GePb$_{4}$C (space group P3m1) by r²SCAN → formation energy from the elements 0.53 eV per atom
Ta$_{2}$W$_{2}$MoN$_{5}$ (space group P3m1) by PET-MAD-S 1.6 (machine-learned potential) → formation energy from the elements -0.67 eV per atom
In4GaSb5 (space group R3m) by PET-OMAD-S (machine-learned potential) → formation energy from the elements -0.07 eV per atom
Al$_{2}$B$_{2}$N$_{3}$Sb (space group Amm2) by PET-OMAD-S (machine-learned potential) → formation energy from the elements -0.24 eV per atom
CoCu (space group C2/m) by LDA (remark: doubtful: it includes the strain energy of another functional's geometry) → formation energy from the elements 0.18 eV per atom
Mg$_{2}$TiGeO$_{6}$ (space group R3) by AM05 (remark: doubtful: it includes the strain energy of another functional's geometry) → formation energy from the elements -2.50 eV per atom
MoSbF (space group P$\bar{6}$m2) by LDA (remark: doubtful: it includes the strain energy of another functional's geometry) → formation energy from the elements -0.56 eV per atom
W2Mo2Se7Te (space group Pm) by SCAN (remark: doubtful: it includes the strain energy of another functional's geometry) → formation energy from the elements -0.54 eV per atom
TlGaBi$_{2}$ (space group P4/mmm) by SevenNet-0 (machine-learned potential) → formation energy from the elements 0.06 eV per atom
ordered Ir$_{3}$Li$_{3}$ZnSn$_{0.5}$Ge$_{0.5}$ (space group Fmm2) by PET-OMat-S (machine-learned potential) → formation energy from the elements -0.26 eV per atom
Sc3GaP4 (space group Cm) by PET-MAD-S 1.6 (machine-learned potential) → formation energy from the elements -0.95 eV per atom
L21 VNi$_{2}$Sn by WC (remark: doubtful: it includes the strain energy of another functional's geometry) → formation energy from the elements -0.16 eV per atom
ordered HfS$_{0.5}$Se$_{1.5}$ (space group P3m1) by PBE+D3(BJ) → formation energy from the elements -1.42 eV per atom
ordered GdGa$_{0.5}$Al$_{2.5}$ (space group Cmcm) by PBE+U → formation energy from the elements -0.36 eV per atom
AlBAs2, sheet by PET-OMAD-S (machine-learned potential) → formation energy from the elements 0.47 eV per atom
In$_{3}$PAs$_{2}$ (space group P3m1) by PET-OMat-S (machine-learned potential) → formation energy from the elements -0.23 eV per atom
Hf$_{2}$TiVN$_{4}$ (space group P2/m) by GGA-PBE → formation energy from the elements -1.54 eV per atom
MgTiO$_{3}$ (space group P4mm) by MACE-MPA-0+D3(BJ) (machine-learned potential) → formation energy from the elements -2.91 eV per atom; vs experiment: MgTiO3 (R-3): formation enthalpy = -1572.6 kJ/mol (298.15 K, solution calorimetry)
Hf$_{2}$Ru$_{3}$N$_{5}$ (space group I4/mmm) by GGA-PBE (remark: doubtful: it includes the strain energy of another functional's geometry) → formation energy from the elements -0.29 eV per atom
NaBiSn2O6 (space group P4mm) by GGA-PBE → formation energy from the elements -1.38 eV per atom
Mg$_{6}$SiO$_{8}$ (space group P6$_{3}$mc) by r²SCAN (remark: doubtful: it includes the strain energy of another functional's geometry) → formation energy from the elements -2.38 eV per atom
HfVSi (space group F$\bar{4}$3m) by GGA-PBE → formation energy from the elements 0.36 eV per atom
Zn$_{4}$P$_{2}$S (space group P4/mmm) by GGA-PBEsol → formation energy from the elements 0.00 eV per atom
WP$_{2}$ (space group I4/mmm) by r2SCAN+D3(BJ) → formation energy from the elements 0.03 eV per atom
AlB2N3 (space group C2/m) by rev-vdW-DF2 → formation energy from the elements -1.03 eV per atom
Al$_{2}$NP (space group P$\bar{4}$m2) by GGA-PBEsol → formation energy from the elements -0.78 eV per atom
BaCaTi2O6 (space group P4/mmm) by LDA → formation energy from the elements -3.47 eV per atom
Hf3ZrSSe7, sheet by MACE-MPA-0 (machine-learned potential) → formation energy from the elements -1.38 eV per atom
LaYTaNbO$_{8}$ (space group P2) by r²SCAN → formation energy from the elements -3.53 eV per atom
AgCaP (space group P-62m) by PET-OMAD-S+D3(BJ) (machine-learned potential) → formation energy from the elements -0.87 eV per atom
ordered InP$_{0.5}$As$_{0.5}$ (space group Cm) by GGA-PBEsol → formation energy from the elements -0.19 eV per atom
AgNi$_{2}$Al$_{3}$ (space group P2/m) by LDA (remark: doubtful: it includes the strain energy of another functional's geometry) → formation energy from the elements -0.39 eV per atom